First-principles data

crystal; case; functional; remark; result
(110)-oriented silicon terminated with one hydrogen per topmost surface atom; reaction Si-H* + SiH4 → Si-SiH3* + H2, 1.25 nm² cell; HSE06-D3(BJ)//r2SCAN+rVV10; "r2SCAN+rVV10 missed its lab check on barriers; a lower path may exist"; "Ea from the adsorbed state 2.55 eV; transition-state level, with the zero of energy at the separated reactants 2.33 eV"
clean Mo(110); reaction Ru(dmbd)(CO)3 → Ru(dmbd)(CO)2* + CO* (Ru(dmbd)(CO)3 = tricarbonyl(2,3-dimethylbutadiene)ruthenium), 1.12 nm² cell; optB88-vdW//r2SCAN+rVV10; "r2SCAN+rVV10 missed its lab check on barriers; a lower path may exist"; "Ea from the adsorbed state 0.39 eV; transition-state level, with the zero of energy at the separated reactants -4.44 eV"
amorphous SiO2 with 4.1 OH per nm²; "reaction O-H* + O-BCl2* → (O)2BCl* + HCl (later ligand exchange; following O-H* + BCl3 → O-BCl2* + HCl; the grafted B is bonded to one O and one OH of the surface), 1.45 nm² cell"; r2SCAN+rVV10; "this method missed its lab check on barriers; one patch of a glass that a learned potential made"; "forward activation energy 0.56 eV; reverse reaction barrier relative to the adsorbed product state 0.86 eV"
Si(111)-2×2 adatom surface, otherwise clean; reaction Cl* + H* → HCl(g) (recombinative desorption) at an adatom and the nearest rest atom (Ge-Cl and Ge-H), 1.54 nm² cell; RPBE//r2SCAN+rVV10; r2SCAN+rVV10 missed its lab check on barriers; "forward activation energy 1.79 eV; reverse reaction barrier relative to the adsorbed product state 0.16 eV"
clean Cu(111); reaction Et2S → C2H5S* + C2H5* (Et2S = diethyl sulfide), 0.88 nm² cell; r2SCAN+rVV10; "this method missed its lab check on barriers; a structure isn't fully relaxed"; "Ea from the adsorbed state 1.42 eV; transition-state level, with the zero of energy at the separated reactants 0.16 eV"
clean TiN(100); "reaction Ru(EtCp)(dmpd) → Ru(dmpd)* + EtCp* (Ru(EtCp)(dmpd) = (2,4-dimethylpentadienyl)(ethylcyclopentadienyl)ruthenium) at a full inhibitor layer of butanethiol (bound by BuSH → C4H9S* + ½ H2; 5.6 per nm²), less one molecule per cell,, 1.78 nm² cell"; rev-vdW-DF2//r2SCAN+rVV10; "not checked against measurements; from a constrained structure, not a true saddle; its electronic state is in doubt; the reference layer relaxed to a lower form"; Ea from the adsorbed state 6.72 eV
Ru(0001) surface covered by a quarter monolayer of oxygen on hcp sites in a (2×2) pattern; reaction MoO2Cl2 → MoOCl2* + O*, 1.01 nm² cell; r2SCAN+rVV10; "this method missed its lab check on barriers; a higher saddle may lie on the way"; "Ea from the adsorbed state 0.64 eV; transition-state level, with the zero of energy at the separated reactants -1.86 eV"
Ge(111)-H surface; "reaction Si2H6(g) + H* → SiH3* + SiH4(g) (exchange with a surface group; the molecule's Si atom gives one of its own H atoms to the leaving group, and takes the surface's) at a surface Ge atom, 1.25 nm² cell"; ωB97M-V//r2SCAN+rVV10; "not checked against measurements; a higher saddle may lie on the way"; "activation barrier from the adsorbed state 1.68 eV; ΔE‡ measured from the infinitely separated reactants 1.41 eV; reverse reaction barrier relative to the adsorbed product state 2.09 eV; max(Ej − Ei) over all states i and later states j of the reaction path, including the desorbed state 1.68 eV"
β-Si3N4(0001), surface coverage 6.0 NH2 nm⁻² and 6.0 NH nm⁻²; "reaction N-SiH(NMe2)2* + H → N-SiH(NMe2)(NMeCH2)* + H2 (hydrogen abstraction by a radical; following N-H* + SiH(NMe2)3 → N-SiH(NMe2)2* + HNMe2; the grafted Si is bonded to one NH of the surface), 1.50 nm² cell"; rev-vdW-DF2//r2SCAN+rVV10; not checked against measurements; "activation barrier from the adsorbed state -0.02 eV; ΔE‡ measured from the infinitely separated reactants -0.19 eV; reverse reaction barrier relative to the adsorbed product state 0.53 eV; max(Ej − Ei) over all states i and later states j of the reaction path, including the desorbed state 0.04 eV"
bare monoclinic HfO2(001); etch step CF4(g) → CF3 (on 1 Hf and 1 O) + F (on 2 Hf) (CF4 breaking its C-F bond), 1.06 nm² cell; ωB97M-V//r2SCAN+rVV10; "not checked against measurements; the surface is metastable, as it has a lower form"; "intrinsic activation energy (relative to the adsorbed reactant) 1.73 eV; relative energy of the transition state, with the separated reactants as zero 1.36 eV; transition-state energy relative to the final state, ETS − EFS 4.42 eV; effective activation energy Ea,eff (largest uphill climb from any state to a later one) 1.73 eV"